{"compound": "scheelite-type PuGeO₄", "method": "r2SCAN+U", "maximum atomic magnetic moment μ_max [μB]": 3.59, "saturation magnetization [T]": 0.00, "energy of the lowest non-ferromagnetic order relative to the ferromagnetic state [meV per magnetic atom]": -4}
{"compound": "In₂Ti₁₀N₉", "space_group": "R3̄m, rhombohedral", "method": "r2SCAN", "volume per atom [Å^3/atom]": 11.0}
{"compound": "niobium mononitride(101̄1) surface", "space_group": "P6̄2m, hexagonal", "system": "slab: large", "method": "the study of adsorption in BEEF-vdW (on RPBE's structures)", "Bayesian error estimate σ for the adsorption energy of hydrogen (BEEF-vdW) [eV]": 0.06, "Bayesian error estimate σ for the adsorption energy of nitrogen (BEEF-vdW) [eV]": 0.23, "BEEF-vdW ensemble uncertainty in the adsorption energy difference between H and N [eV]": 0.19}
{"compound": "HgBeO₂(110) surface", "space_group": "I4̄m2, tetragonal", "method": "r2SCAN+rVV10", "semilocal ionization energy [eV]": 6.11, "semi-local DFT electron affinity (EA) [eV]": 4.79}